According to r²SCAN, AgCa2Sn2 [C2/m] has an elastic constant C46 of 4.1 GPa.
At the r²SCAN level, Bi2Ge2O7 [C2/m] (remark: elastically unstable) shows an elastic constant C46 of 32.2 GPa.
At the r²SCAN level, Ca2Ge3Ni [Pmm2] shows an elastic constant C44 of 24.1 GPa, an elastic constant C55 of 52.1 GPa and an elastic constant C66 of 32.6 GPa.
At the r²SCAN level, CoSbY2 [P21/m] shows an elastic constant C11 of 143 GPa, an elastic constant C12 of 39.4 GPa, an elastic constant C13 of 44.3 GPa, an elastic constant C22 of 114 GPa, an elastic constant C23 of 57.3 GPa and an elastic constant C33 of 112 GPa.
At the r²SCAN level, CoIr2Sc4Zn [R-3m] shows an elastic constant C11 of 212 GPa, an elastic constant C12 of 94.2 GPa, an elastic constant C13 of 84.0 GPa, an elastic constant C33 of 227 GPa, an elastic constant C44 of 55.1 GPa and an elastic constant C14 of -11.3 GPa.
According to r²SCAN, Gd7O12 [R-3] has an elastic constant C15 of -22.7 GPa.
According to r²SCAN+U, FeMgMo3O14V [P21] has an elastic constant C11 of 92.3 GPa, an elastic constant C12 of 53.9 GPa, an elastic constant C13 of 45.6 GPa, an elastic constant C22 of 136 GPa, an elastic constant C23 of 43.3 GPa and an elastic constant C33 of 69.4 GPa.
According to r²SCAN+rVV10, C12H30O24Sm2 [P-1] has an elastic constant C11 of 44.6 GPa, an elastic constant C12 of 18.4 GPa, an elastic constant C13 of 17.8 GPa, an elastic constant C22 of 31.4 GPa, an elastic constant C23 of 16.5 GPa and an elastic constant C33 of 34.2 GPa.
At the r²SCAN level, Co3Mn2Zn3 [Pmmm] shows an elastic constant C44 of 77.2 GPa, an elastic constant C55 of 130 GPa and an elastic constant C66 of 127 GPa.
At the r²SCAN level, Ca2PtSi2 [C2/m] shows an elastic constant C44 of 49.8 GPa, an elastic constant C55 of 39.8 GPa, an elastic constant C66 of 46.7 GPa, an elastic constant C15 of -15.5 GPa, an elastic constant C25 of 2.2 GPa and an elastic constant C35 of 0.1 GPa.
According to r²SCAN, GeLaNPd [P4/nmm] has an elastic constant C11 of 155 GPa, an elastic constant C12 of 101 GPa, an elastic constant C13 of 104 GPa, an elastic constant C33 of 250 GPa, an elastic constant C44 of 66.7 GPa and an elastic constant C66 of 51.3 GPa.
At the r²SCAN+rVV10 level, C4H10CuN12 [P21/c] shows an elastic constant C11 of 55.5 GPa, an elastic constant C12 of 16.3 GPa, an elastic constant C13 of 19.4 GPa, an elastic constant C22 of 50.7 GPa, an elastic constant C23 of 19.9 GPa and an elastic constant C33 of 29.1 GPa.
According to r²SCAN+U, Nb2NiO6 [P-1] has an elastic constant C44 of 55.9 GPa, an elastic constant C55 of 56.4 GPa, an elastic constant C66 of 55.6 GPa, an elastic constant C14 of 6.0 GPa, an elastic constant C15 of -3.5 GPa and an elastic constant C16 of 1.4 GPa.
According to r²SCAN, YMg9Ag3 [C2/m] has an elastic constant C44 of 42.7 GPa, an elastic constant C55 of 20.3 GPa, an elastic constant C66 of 25.4 GPa, an elastic constant C15 of 2.7 GPa, an elastic constant C25 of -6.2 GPa and an elastic constant C35 of -0.5 GPa.
At the r²SCAN level, IrNb2Ni [P4/mmm] shows an elastic constant C11 of 284 GPa, an elastic constant C12 of 230 GPa, an elastic constant C13 of 181 GPa, an elastic constant C33 of 399 GPa, an elastic constant C44 of 123 GPa and an elastic constant C66 of 111 GPa.
At the r²SCAN level, MnSe3U [Cmcm] shows an elastic constant C44 of 31.1 GPa, an elastic constant C55 of 37.4 GPa and an elastic constant C66 of 31.1 GPa.
At the r²SCAN level, Ag5PtY6 [Cmmm] shows an elastic constant C11 of 121 GPa, an elastic constant C12 of 55.3 GPa, an elastic constant C13 of 61.0 GPa, an elastic constant C22 of 119 GPa, an elastic constant C23 of 61.6 GPa and an elastic constant C33 of 112 GPa.
At the r²SCAN level, Ga3GePd2Sc2 [Cm] shows an elastic constant C11 of 212 GPa, an elastic constant C12 of 72.7 GPa, an elastic constant C13 of 73.4 GPa, an elastic constant C22 of 204 GPa, an elastic constant C23 of 102 GPa and an elastic constant C33 of 173 GPa.
At the r²SCAN level, Sc4Co7Ge6 [Im-3m] shows an elastic constant C11 of 271 GPa, an elastic constant C12 of 79.3 GPa and an elastic constant C44 of 105 GPa.
At the r²SCAN level, Nb6RhAl [Pm-3] shows an elastic constant C11 of 346 GPa, an elastic constant C12 of 112 GPa and an elastic constant C44 of 70.9 GPa.
According to r²SCAN, Al5CuLaPd [Imm2] has an elastic constant C11 of 172 GPa, an elastic constant C12 of 69.5 GPa, an elastic constant C13 of 50.0 GPa, an elastic constant C22 of 182 GPa, an elastic constant C23 of 63.9 GPa and an elastic constant C33 of 175 GPa.
According to r²SCAN, CuMg5O6 [C2/m] has an elastic constant C44 of 92.4 GPa, an elastic constant C55 of 105 GPa, an elastic constant C66 of 113 GPa, an elastic constant C15 of 40.9 GPa, an elastic constant C25 of -16.8 GPa and an elastic constant C35 of 24.4 GPa.
At the r²SCAN level, AlIn2Y6 [P-62m] shows an elastic constant C11 of 95.9 GPa, an elastic constant C12 of 28.0 GPa, an elastic constant C13 of 48.9 GPa, an elastic constant C33 of 54.5 GPa and an elastic constant C44 of 43.3 GPa.
According to r²SCAN, ClO4PSn2 [Ama2] has an elastic constant C44 of 20.3 GPa, an elastic constant C55 of 22.7 GPa and an elastic constant C66 of 15.1 GPa.